Computed values

Formula	Case	Functional	Nearest-neighbour distance from the molecule's O to surface Ru [Å]	Nearest-neighbour distance from the molecule's H to surface O [Å]	q_Bader of the adsorbed molecule [e]
bare Ru(0001) surface	H2O adsorbed on a full inhibitor layer of pivalic acid (bound by tBuCOOH → C5H9O2* + ½ H2; 3.8 per nm²), A = 1.57 nm² per cell	r2SCAN+rVV10	2.21	1.77	0.06